First-principles data

- Co4Hf3V in Im-3m, cubic: r2SCAN meta-GGA mass density 11.41 g/cm3, mean nearest-neighbour (NN) spacing 2.689 angstrom, unit-cell parameter a 6.209 angstrom, mean separation ⟨d⟩ between vanadium and its 8 closest neighbors 2.689 angstrom, mean separation ⟨d⟩ between hafnium and its 8 closest neighbors 2.689 angstrom
- Fe3N2 in I4/mmm, tetragonal: r2SCAN meta-GGA (remark: not the ground state; doubtful: the cells may be in different spin or electronic states, so their differences needn't come from the stated change) average volume per atom 9.8 Å3/atom
- LaLiO2 in R-3m, rhombohedral: HSE06 hybrid DFT (remark: without LO-TO splitting) highest Γ-point phonon frequency 789 cm⁻¹
- CaHgF4 in P4/mmm: r2SCAN meta-GGA K_0 98 GPa
- B2AsN in P-4m2: r2SCAN meta-GGA mixing enthalpy with respect to F-43m BN and F-43m BAs 758.8 meV atom⁻¹
- ordered PtSe1.2Te0.8 in P3m1, trigonal, at p = 1 GPa: HSE06+D3(BJ) average volume per atom 20.3 Å3/atom
- CuGaW2O6 in R3, -0.8% biaxial strain in the (0001) plane: DFT (PBEsol) calculated band-gap energy 0.00 eV
- Hf5Ta3V4 in I4mm, tetragonal: LAK (remark: doubtful: it includes the strain energy of another functional's geometry) mixing enthalpy with respect to P4/nmm Ta2V and P4/nmm Hf2V 54.62 meV atom⁻¹
- ordered LaSb0.75As0.25 in Pm-3m, cubic: PET-OMAD-S (machine-learned potential) heat of formation -1.12 eV atom⁻¹
- HfN6Ta2Zr3 in P-6m2, hexagonal: OFR2 calculated band-gap energy 0.00 eV
- AuKMgSe2 in P2/c, monoclinic: r2SCAN meta-GGA average volume per atom 27.7 Å3/atom
- Ag3Zr2 in P4/nmm, tetragonal: mBEEF DOS within ~0.2 eV of E_F 0.594 states/eV per atom
- GaNbPd in Fmm2, orthorhombic: HISS DOS within ~0.4 eV of E_F 0.304 states/eV per atom
- platinum monoboride (PtB) in C2/m, monoclinic: HSE06 hybrid DFT calculated band-gap energy 0.00 eV
- AuCu2Pd2 in C2/m, monoclinic: EAM (force field) polycrystalline shear modulus in the Voigt-Reuss-Hill approximation 38.61 GPa, VRH Young's modulus 106.9 GPa, ν_VRH 0.384, v_L (polycrystal) 4.035 km/s, S-wave velocity of the polycrystalline material 1.750 km/s, Debye temperature from elastic wave velocities 243.4 K
- RhSn2 in I4/mcm, tetragonal, (001) plane strained biaxially by +2%: r2SCAN+D3(BJ) (remark: doubtful) E(ε) − E(0) 11.62 meV atom⁻¹